Task: estimate the SevenNet-l3i5 (machine-learned potential) result for substitutional antimony on the germanium site (6-fold site) in Ca3Mg4Ge4 (space group C2/m) (1 in every 12 substituted).
Answer: energy of substitution -0.18 eV

Q: What does LAK give for Sb substituting for Ge (site 2 of 9) in Ge9Si5 (space group Cm) (1 in 27) (remark: doubtful: it includes the strain energy of another functional's geometry)?
A: The energy of substitution is 1.33 eV.

Q: What does PBEsol give for substitutional selenium on the tellurium site in ZrOTe (space group P4/nmm) (1 in every 8 substituted) (remark: doubtful: it includes the strain energy of another functional's geometry)?
A: The energy of substitution is -0.68 eV.

Q: What does r²SCAN give for substitutional niobium on the tantalum site in TaMnPt2 (space group P4/mmm) (1 in every 8 substituted)?
A: The energy of substitution is 0.00 eV.

Q: What does vdW-DF3-opt2 give for substitutional sodium on the potassium site in double perovskite K2LiAlH6 (1 in every 8 substituted)?
A: The energy of substitution is 0.50 eV.

Q: What does HSE06 give for substitutional germanium on the aluminum site in LaGaAl (space group P63/mmc) (1 in every 8 substituted)?
A: The energy of substitution is -0.65 eV.

Task: estimate the PBEsol result for Al substituting for Pt in PuPt2 (space group Fd-3m) (1 in 16).
Answer: energy of substitution -0.59 eV

Q: What does r2SCAN+SOC give for substitutional silver on the niobium site (7-fold site) in Nb5Se4 (space group I4/m) (1 in every 15 substituted) (remark: doubtful: it includes the strain energy of another functional's geometry)?
A: The energy of substitution is 1.47 eV.

Task: estimate the r²SCAN result for substitutional tellurium on the gallium site in chalcopyrite CuGaSe2 (1 in every 8 substituted).
Answer: energy of substitution 3.34 eV

Task: estimate the rev-vdW-DF2 result for substitutional sulfur on the selenium site (site 1 of 3) in Mo4Se3Te5 (space group Pm) (1 in every 6 substituted).
Answer: energy of substitution -0.40 eV

Q: What does HSE06 give for substitutional lithium on the zinc site (next to 2 Ag, 2 Ti and 8 Zn) in TiAgZn6 (space group P4/mmm) (1 in every 24 substituted)?
A: The energy of substitution is -0.01 eV.

Task: estimate the r²SCAN result for substitutional gallium on the tin site (site 4 of 6) in Sn6Ge5Si (space group P3m1) (1 in every 24 substituted).
Answer: energy of substitution -0.38 eV

Task: estimate the PET-OMat-S+D3(BJ) (machine-learned potential) result for substitutional chlorine on the germanium site in pyrite-type GeN2 (1 in every 8 substituted).
Answer: energy of substitution 6.81 eV

Task: estimate the HSE06 result for substitutional bismuth on the tellurium site (site 6 of 8) in Cd3Hg5Te8 (space group Cm) (1 in every 16 substituted) (remark: doubtful: it includes the strain energy of another functional's geometry).
Answer: energy of substitution 1.67 eV

Q: What does r2SCAN-L give for substitutional arsenic on the tin site in CaYSn2 (space group P4/mmm) (1 in every 16 substituted) (remark: doubtful: it includes the strain energy of another functional's geometry)?
A: The energy of substitution is -0.49 eV.

Q: What does r2SCAN+D3(BJ) give for substitutional germanium on the gallium site in Mg2PtGaO6 (space group R3) (1 in every 4 substituted)?
A: The energy of substitution is -0.60 eV.

Task: estimate the HSE06 result for substitutional germanium on the vanadium site in L12 VCo3 (1 in every 8 substituted).
Answer: energy of substitution -0.02 eV

Q: What does PBEsol give for substitutional sodium on the bismuth site in rhombohedral BiAlO3 (space group R3c) (1 in every 8 substituted)?
A: The energy of substitution is 1.60 eV.

Q: What does r²SCAN give for substitutional phosphorus on the sulfur site (site 3 of 5) in Mg3Cd3S5Te (space group Cm) (1 in every 15 substituted)?
A: The energy of substitution is 2.57 eV.

Q: What does LDA give for Ta substituting for Nb (site 2 of 2) in Nb3SnS6 (space group P6322) (1 in 12) (remark: doubtful: it includes the strain energy of another functional's geometry)?
A: The energy of substitution is 0.04 eV.

Task: estimate the rVV10 result for substitutional chlorine on the sulfur site (2-fold site) in SbAsS3 (space group Pnma) (1 in every 24 substituted) (remark: doubtful).
Answer: energy of substitution -0.15 eV

Task: estimate the r²SCAN result for substitutional manganese on the ruthenium site in Ru2FeAl (space group R-3m) (1 in every 16 substituted) (remark: doubtful: it includes the strain energy of another functional's geometry).
Answer: energy of substitution 0.43 eV

Task: estimate the r2SCAN+SOC result for substitutional indium on the aluminum site (site 2 of 3) in TaIr4Al5 (space group P4/mmm) (1 in every 20 substituted) (remark: doubtful: it includes the strain energy of another functional's geometry).
Answer: energy of substitution 1.68 eV

Task: estimate the r²SCAN result for substitutional tantalum on the nickel site in Ni2B (space group I4/mcm) (1 in every 16 substituted).
Answer: energy of substitution 0.16 eV

Q: What does SevenNet-l3i5 (machine-learned potential) give for substitutional calcium on the scandium site in Y2ScAlO6 (space group R-3) (1 in every 4 substituted)?
A: The energy of substitution is 3.62 eV.

Task: estimate the rVV10 result for substitutional tellurium on the astatine site (site 3 of 3) in TaAt4 (space group C2/m) (1 in every 24 substituted).
Answer: energy of substitution 0.86 eV

Q: What does rev-vdW-DF2 give for substitutional cadmium on the indium site in Sc3In2Al (space group P4/mmm) (1 in every 8 substituted) (remark: doubtful: it includes the strain energy of another functional's geometry)?
A: The energy of substitution is 0.26 eV.

Task: estimate the PET-OMat-S (machine-learned potential) result for Bi substituting for Sb (site 2 of 3) in In2Al2PSb3 (space group P1) (1 in 12).
Answer: energy of substitution 0.49 eV

Q: What does HSE06 give for substitutional iron on the nickel site in BaNiGa2 (space group Cmcm) (1 in every 8 substituted)?
A: The energy of substitution is 1.08 eV.

Task: estimate the rev-vdW-DF2 result for substitutional antimony on the tin site in SrMgAlSn2 (space group I-4m2) (1 in every 10 substituted) (remark: doubtful: it includes the strain energy of another functional's geometry).
Answer: energy of substitution -0.31 eV

Task: estimate the PBEsol result for Pb substituting for Ga (site 1 of 3) in Mg2PdGa8 (space group Cmmm) (1 in 24).
Answer: energy of substitution 0.37 eV

Task: estimate the r²SCAN result for substitutional aluminum on the germanium site in Zr4AuGe (space group P4/mcc) (1 in every 4 substituted).
Answer: energy of substitution 1.14 eV